DFT results

Crystal & Symmetry & Functional & Enthalpy of formation [eV per atom] & experiment \\
\hline
Au1 Tl2 & I4/mcm & r²SCAN & 0.0 & - \\
C1 I1 Y2 & P6$_3$/mmc & GGA-PBE & -0.8 & - \\
HfRh3 & Pm-3m & r²SCAN & -0.8 & - \\
B1 F4 Ga1 & Pbcn & r²SCAN+rVV10 & -2.6 & - \\
Li2 O5 Sc3 & C2/m & GGA-PBEsol & -3.1 & - \\
U3Fe3Sb4 & I-43d & GGA-PBEsol & -0.3 & - \\
Ba1 Cu2 Sb2 & I4/mmm & r²SCAN+rVV10 & -0.5 & - \\
SnCl3 & R-3 & r²SCAN+rVV10 & -1.2 & - \\
N2 Pb3 S2 Zr2 & P3m1 & r²SCAN+rVV10 & -1.1 & - \\
Nb1 O5 Ta1 & I4/mmm & r²SCAN & -3.0 & - \\
I3 P1 & P6$_3$cm & rev-vdW-DF2 & 0.0 & I3 P1 (P63): formation enthalpy = -10.9 kcal/mol (298 K, relative to white phosphorus) \\
Na2CuBN2 & I4/mmm & HSE & -0.4 & - \\
CaB$_2$O$_4$(I) & - & HSE & -2.8 & formation enthalpy = -2031 kJ/mol (orthorhombic) \\
In1 La1 Te2 & R$\bar{3}$m & r²SCAN+rVV10 & -1.2 & - \\
NiAs-type RhBi & - & r²SCAN & -0.2 & - \\
arsenopyrite-type FeAsTe & - & r²SCAN & 0.0 & - \\
As1 Na3 S4 & I$\bar{4}$3m & r²SCAN & -0.9 & - \\
Ga4 Ni1 Y1 & Cmcm & r²SCAN & -0.6 & - \\
I1 N1 Ti1 & P4$_2$/nmc & r²SCAN+D4 & -1.4 & - \\
Bi1 I2 Na1 Sr1 & I4/mmm & r²SCAN+rVV10 & -1.4 & - \\
Au1 Br2 Se6 & P$\bar{1}$ & rev-vdW-DF2 & 0.0 & - \\
L12-ordered CuAu$_3$ & - & r²SCAN & 0.0 & CuAu3 (phase not stated): formation enthalpy = -16.1 kJ/mol (298 K) \\
Ac1 As1 Te1 & P2$_1$/m & r²SCAN+D4 & -1.5 & - \\
B1 N1 Zn1 & P$\bar{3}$m1 & r²SCAN & -0.9 & - \\